DFT results

Within r2SCAN, HfTaIn4 [P4/mmm] (-1% biaxial strain in the (001) plane) (remark: without LO-TO splitting) is found to have a highest Γ-point phonon frequency of 169 cm-1. ordered Ta₀.₅Nb₀.₅Ga [Pm, No. 6] was studied in HSE06, where its volume equals 16.3 Å3/atom.